DFT results

At the PET-OMat-S (machine-learned potential) level, Li18Si3Ge5 (P3m1) shows a bulk modulus K of 36 GPa.